Computed values

Crystal, Space group, Case, Theory, Remark, Result
La5AgZn4, "P4/mmm, no. 123", -, PET-OMat-S (machine-learned potential), -, cell volume per atom 26.9 A^3/atom
RuRh2Pd(11-20) surface, "R-3m, no. 166", 5.4 Å film, HSE06, -, average DOS within approximately ±0.2 eV of the Fermi level 0.899 states/eV per atom
BaMg2Ag2Ga2, R-3m, "Zn substituting for Ga, 1 in 8", r2SCAN, -, average DOS within approximately ±0.4 eV of the Fermi level 0.494 states/eV per atom
Nb2W2S5Se3, Pm, "P substituting for Se (site 1 of 3), 1 in 6", PET-OMAD-S (machine-learned potential), doubtful: it includes the strain energy of another functional's geometry, substitution energy 1.51 eV
RhCoNiAl, "I-4m2, no. 119", "neutral missing rhodium atom, 32-atom cell", r2SCAN, -, average DOS within approximately ±0.4 eV of the Fermi level 0.700 states/eV per atom; DOS spin polarization near EF -52.40 %; total magnetization of the cell 20.75 μB; largest atomic spin magnetic moment 1.907 μB
ZrTiI4, "Cm, no. 8", -, r²SCAN+D3(BJ), -, mean spacing of neighbouring layers 7.367 Å
Bi2Se2Te(100) surface, "Immm, no. 71", 8.5 Å film, PBEsol, -, electron affinity χ 4.28 eV
HfTi2Te2Se4, "C2/c, no. 15", -, HSE06+D3(BJ), -, theoretical Eg 0.00 eV
Li2Ga2SeTe3, C2, -, TASK, -, harmonic mean of the directional hole effective masses 0.451 m0
Zr2TaSe6, "C2/m, no. 12", -, r²SCAN+D3(BJ), -, cell volume per atom 24.7 A^3/atom
W2Mo2P5As3, "Cm, no. 8", "neutral missing arsenic atom (next to 2 Mo, 1 P and 1 W), 36-atom cell, from the pure elements", r2SCAN, -, ΔEf 3.00 eV
W2V2S5Te3, "P3m1, no. 156", "neutral missing tellurium atom (site 2 of 3), 36-atom cell, from the pure elements", r²SCAN+rVV10, doubtful: it includes the strain energy of another functional's geometry, ΔEf 1.81 eV
Sc2VAsO8, "I-4m2, no. 119", -, M11-L, -, median of the energy distribution of optical transitions 7.489 eV
TiSnS3Se, "P3m1, no. 156", "bismuth-for-sulfur substitution (site 6 of 6), 16.7% Bi", LDA, -, theoretical HOMO-LUMO gap 0.000 eV
TiTaC2(10-10) surface, "P-3m1, no. 164", 8.9 Å film, r2SCAN, -, mean nearest-neighbour distance 2.070 Å; slab thickness d between the centres of the outermost atoms 7.790 Å; minimum interatomic distance 1.991 Å
Ca2IrPdZn, "Imm2, no. 44", -, PET-MAD-S 1.6 (machine-learned potential), -, G_VRH 36.88 GPa; Young's modulus E in the Hill approximation 95.47 GPa; νH 0.294; polycrystalline longitudinal elastic wave velocity vl 4.199 km/s; transverse sound velocity vt of the polycrystalline aggregate 2.267 km/s; Debye temperature (elastic) 275.0 K
tellurium(VI) oxide, "P6322, no. 182", "vanadium-for-tellurium substitution, 1 in 12", r2SCAN, -, substitution energy -3.15 eV
Pt2AgSn4, "R-3m, no. 166", "antimony-for-tin substitution (4-fold site), 1 in 16", HSE06, -, substitution energy 0.26 eV
Ba3Al2Sn3, P21/m, "neutral Sn vacancy (3-fold site), 32-atom cell, from the pure elements", r²SCAN+D3(BJ), doubtful: it includes the strain energy of another functional's geometry, ΔEf 1.83 eV
palladium monoselenide, "P42/mmc, no. 131", -, HISS, -, average DOS within approximately ±0.4 eV of the Fermi level 0.023 states/eV per atom
LaGa2Ge2, P-3m1, -, PBEsol, -, average DOS within approximately ±0.4 eV of the Fermi level 0.346 states/eV per atom
Y3Sc3P2As3Sb, "Cm, no. 8", -, PET-OMat-S (machine-learned potential), -, cell volume per atom 22.9 A^3/atom
In5P3Sb2, C2, -, r2SCAN, -, unit cell dimension a 13.73 Å; unit-cell edge length b 6.163 Å; lattice constant c 9.714 Å
V2Te3, "R-3c, no. 167", -, PBEsol+DMFT, -, largest persistent d-electron local moment in the paramagnet 1.703 μB; maximum short-time (τ = 0) d-shell moment 2.446 μB